DFT results

Ti5Si3 (I4/mcm), spin-orbit: if heavy by r2SCAN meta-GGA => logarithmically averaged phonon energy ħω_log 23.0 meV, clean-limit London penetration depth (r2SCAN, with any spin-orbit correction) 96 nm, intrinsic coherence length ξ0 (r²SCAN, SOC-corrected where applicable) 1397 nm, r2SCAN λ⟨ω²⟩ with spin-orbit correction where applied 256 meV²
LiNi₂H₄ (Cmcm), spin-orbit: if heavy by r2SCAN meta-GGA => logarithmically averaged phonon energy ħω_log 55.7 meV, r2SCAN λ⟨ω²⟩ with spin-orbit correction where applied 2369 meV²
Co3BeSi4 (C2/m) by r2SCAN meta-GGA => logarithmically averaged phonon energy ħω_log 26.4 meV, defect-free London length λL with the r2SCAN functional 58 nm, intrinsic coherence length ξ0 from r²SCAN 175 nm, spread of SC gap Δ(k) over the FS, r2SCAN 56 %, λ⟨ω²⟩ (r2SCAN) 532 meV²
B19 MoRh by DFT (PBEsol) => logarithmically averaged phonon energy ħω_log 20.5 meV, λL (clean limit) 35 nm, superconducting coherence length in the clean limit 352 nm, superconducting gap variation over the Fermi surface 87 %, λep⟨(ħω)²⟩ 237 meV²
La3Al (Pm-3m) by DFT (PBEsol) => logarithmically averaged phonon energy ħω_log 7.4 meV, λL (clean limit) 72 nm, superconducting coherence length in the clean limit 16 nm, superconducting gap variation over the Fermi surface 20 %, λep⟨(ħω)²⟩ 124 meV²
W₅Re₃ (P-4m2) by r2SCAN meta-GGA => logarithmically averaged phonon energy ħω_log 14.4 meV, defect-free London length λL with the r2SCAN functional 65 nm, intrinsic coherence length ξ0 from r²SCAN 16 nm, spread of SC gap Δ(k) over the FS, r2SCAN 20 %, λ⟨ω²⟩ (r2SCAN) 308 meV²
V₆CoGa (Pm-3) by DFT (PBEsol) => logarithmically averaged phonon energy ħω_log 23.6 meV, λL (clean limit) 95 nm, superconducting coherence length in the clean limit 7 nm, superconducting gap variation over the Fermi surface 27 %, λep⟨(ħω)²⟩ 659 meV²
ZrTi₃N₃ (Cm), spin-orbit: if heavy by r2SCAN meta-GGA => logarithmically averaged phonon energy ħω_log 34.4 meV, clean-limit London penetration depth (r2SCAN, with any spin-orbit correction) 64 nm, intrinsic coherence length ξ0 (r²SCAN, SOC-corrected where applicable) 218 nm, relative spread of the superconducting gap over the Fermi surface (r2SCAN, with any SOC correction) 59 %, r2SCAN λ⟨ω²⟩ with spin-orbit correction where applied 872 meV²
Co₃Be₄B₂ (P-62m), spin-orbit: if heavy by r2SCAN meta-GGA => logarithmically averaged phonon energy ħω_log 30.7 meV, r2SCAN λ⟨ω²⟩ with spin-orbit correction where applied 513 meV²
PtPb (P63/mmc) by DFT (PBEsol) => logarithmically averaged phonon energy ħω_log 7.4 meV, λL (clean limit) 39 nm, superconducting coherence length in the clean limit 244 nm, superconducting gap variation over the Fermi surface 67 %, λep⟨(ħω)²⟩ 60 meV²
rock-salt scandium monoselenide (Fm-3m) by DFT (PBEsol) => logarithmically averaged phonon energy ħω_log 12.2 meV, λL (clean limit) 45 nm, superconducting coherence length in the clean limit 59 nm, superconducting gap variation over the Fermi surface 66 %, λep⟨(ħω)²⟩ 211 meV²
ScNb₄C₄H (I4/m) by DFT (PBEsol) => logarithmically averaged phonon energy ħω_log 33.3 meV, λL (clean limit) 59 nm, superconducting coherence length in the clean limit 50 nm, superconducting gap variation over the Fermi surface 46 %, λep⟨(ħω)²⟩ 1437 meV²
Ti₄ZnB₆ (Cmmm) by DFT (PBEsol) => logarithmically averaged phonon energy ħω_log 47.0 meV, λep⟨(ħω)²⟩ 642 meV²
ScBeB2 (Cmcm) by DFT (PBEsol) => logarithmically averaged phonon energy ħω_log 54.2 meV, λep⟨(ħω)²⟩ 947 meV²
TiVTc₂ (Fm-3m) by DFT (PBEsol) => logarithmically averaged phonon energy ħω_log 25.2 meV, λL (clean limit) 34 nm, superconducting coherence length in the clean limit 985 nm, λep⟨(ħω)²⟩ 300 meV²
LiMgCoB₆ (Pmma) by DFT (PBEsol) => logarithmically averaged phonon energy ħω_log 42.7 meV, λL (clean limit) 82 nm, superconducting coherence length in the clean limit 97 nm, superconducting gap variation over the Fermi surface 46 %, λep⟨(ħω)²⟩ 1638 meV²
trigonal dititanium carbide (R-3m), spin-orbit: if heavy by r2SCAN meta-GGA => logarithmically averaged phonon energy ħω_log 28.4 meV, clean-limit London penetration depth (r2SCAN, with any spin-orbit correction) 62 nm, intrinsic coherence length ξ0 (r²SCAN, SOC-corrected where applicable) 680 nm, r2SCAN λ⟨ω²⟩ with spin-orbit correction where applied 578 meV²
TiNb₂Mo (F-43m), spin-orbit: if heavy by r2SCAN meta-GGA => logarithmically averaged phonon energy ħω_log 13.7 meV, clean-limit London penetration depth (r2SCAN, with any spin-orbit correction) 41 nm, intrinsic coherence length ξ0 (r²SCAN, SOC-corrected where applicable) 13 nm, relative spread of the superconducting gap over the Fermi surface (r2SCAN, with any SOC correction) 13 %, r2SCAN λ⟨ω²⟩ with spin-orbit correction where applied 421 meV²
trigonal BaSi2 (P-3m1) by DFT (PBEsol) => logarithmically averaged phonon energy ħω_log 19.8 meV, λL (clean limit) 58 nm, superconducting coherence length in the clean limit 1993 nm, λep⟨(ħω)²⟩ 260 meV²
V₅WSi₂ (P-4m2) by DFT (PBEsol) => logarithmically averaged phonon energy ħω_log 26.0 meV, λL (clean limit) 102 nm, superconducting coherence length in the clean limit 4 nm, superconducting gap variation over the Fermi surface 62 %, λep⟨(ħω)²⟩ 904 meV²
Cu₇Be₆ (R-3m) by DFT (PBEsol) => logarithmically averaged phonon energy ħω_log 27.6 meV, λL (clean limit) 50 nm, superconducting coherence length in the clean limit 904 nm, λep⟨(ħω)²⟩ 656 meV²
BaGe₃ (P6₃/mmc) by DFT (PBEsol) => logarithmically averaged phonon energy ħω_log 8.6 meV, λL (clean limit) 48 nm, superconducting coherence length in the clean limit 140 nm, superconducting gap variation over the Fermi surface 60 %, λep⟨(ħω)²⟩ 116 meV²
Y₂Sc₂Zr₂BeB₁₁ (P-6m2), spin-orbit: if heavy by r2SCAN meta-GGA => logarithmically averaged phonon energy ħω_log 44.4 meV, clean-limit London penetration depth (r2SCAN, with any spin-orbit correction) 52 nm, intrinsic coherence length ξ0 (r²SCAN, SOC-corrected where applicable) 766 nm, relative spread of the superconducting gap over the Fermi surface (r2SCAN, with any SOC correction) 323 %, r2SCAN λ⟨ω²⟩ with spin-orbit correction where applied 1147 meV²
ScAsS (P3m1) by DFT (PBEsol) => logarithmically averaged phonon energy ħω_log 19.8 meV, λL (clean limit) 91 nm, superconducting coherence length in the clean limit 531 nm, superconducting gap variation over the Fermi surface 131 %, λep⟨(ħω)²⟩ 250 meV²
La4As3 (I-43d) by DFT (PBEsol) => logarithmically averaged phonon energy ħω_log 11.3 meV, λL (clean limit) 116 nm, superconducting coherence length in the clean limit 38 nm, superconducting gap variation over the Fermi surface 18 %, λep⟨(ħω)²⟩ 128 meV²
Ti3NbC4 (I4/mmm) by r2SCAN meta-GGA => logarithmically averaged phonon energy ħω_log 42.7 meV, defect-free London length λL with the r2SCAN functional 46 nm, intrinsic coherence length ξ0 from r²SCAN 660 nm, λ⟨ω²⟩ (r2SCAN) 1170 meV²
TiC₄ (R-3m) by r2SCAN meta-GGA => logarithmically averaged phonon energy ħω_log 40.7 meV, defect-free London length λL with the r2SCAN functional 62 nm, intrinsic coherence length ξ0 from r²SCAN 846 nm, λ⟨ω²⟩ (r2SCAN) 1048 meV²
YSc₂ZrTiN₅ (R3m), spin-orbit: if heavy by r2SCAN meta-GGA => logarithmically averaged phonon energy ħω_log 35.5 meV, clean-limit London penetration depth (r2SCAN, with any spin-orbit correction) 52 nm, intrinsic coherence length ξ0 (r²SCAN, SOC-corrected where applicable) 234 nm, relative spread of the superconducting gap over the Fermi surface (r2SCAN, with any SOC correction) 35 %, r2SCAN λ⟨ω²⟩ with spin-orbit correction where applied 948 meV²
Ti₄Be₂C₅ (P-3m1) by r2SCAN meta-GGA => logarithmically averaged phonon energy ħω_log 51.9 meV, λ⟨ω²⟩ (r2SCAN) 766 meV²
NbBe₂C₂ (P6₃/mmc) by DFT (PBEsol) => logarithmically averaged phonon energy ħω_log 33.7 meV, λL (clean limit) 70 nm, superconducting coherence length in the clean limit 19 nm, superconducting gap variation over the Fermi surface 40 %, λep⟨(ħω)²⟩ 1611 meV²
Pb₃Sn (P6₃/mmc) by DFT (PBEsol) => logarithmically averaged phonon energy ħω_log 5.2 meV, λL (clean limit) 36 nm, superconducting coherence length in the clean limit 110 nm, superconducting gap variation over the Fermi surface 37 %, λep⟨(ħω)²⟩ 50 meV²
In₃O₄ (Fd-3m) by DFT (PBEsol) => logarithmically averaged phonon energy ħω_log 13.4 meV, λL (clean limit) 104 nm, superconducting coherence length in the clean limit 9 nm, superconducting gap variation over the Fermi surface 23 %, λep⟨(ħω)²⟩ 645 meV²